DFT results

According to r2SCAN+rVV10//rev-vdW-DF2, MoCl4 adsorbed on Cl-precovered Mo(110) with 8.0 Cl atoms per nm² (in-plane cell area 1.12 nm²) (remark: the same calculation in rev-vdW-DF2 missed its lab check on clean surfaces; the layer rearranges into a higher form than its reference, and a lower one may exist; an adsorbed state may be short-lived) has an adsorption energy E_ads (negative = bound) of -0.53 eV.
At the rev-vdW-DF2 level, EtNH2 adsorbed on bare Ru(0001) (associative (non-dissociative) adsorption at 0.99 nm⁻²) (remark: the same calculation in r2SCAN+rVV10 missed its lab check) shows an adsorption energy (negative if bound) of -1.43 eV.
According to rev-vdW-DF2//r2SCAN+rVV10, (3-aminopropyl)triethoxysilane adsorbed on amorphous HfO2 with 6.7 OH per nm² (associative (non-dissociative) adsorption at 0.42 nm⁻²) (remark: not checked against measurements; one small patch, and a learned potential made the glass) has an adsorption energy (negative if bound) of -1.84 eV.
According to r2SCAN+rVV10, HNEtMe adsorbed on α-cristobalite SiO2(101) with 4.9 single silanols per nm² (associative (non-dissociative) adsorption at 0.61 nm⁻²) (remark: this method missed its lab check; at best metastable, as a reacted form is lower in r2SCAN+rVV10) has an adsorption energy (negative if bound) of -0.99 eV.